Calculated properties

| formula | symmetry | functional | E_mix (ref. Li3VO4 and Li3SbO4, both P2/c) [meV/atom] |
|---|---|---|---|
| Li6VSbO8 | P2 | r²SCAN | 7.632 |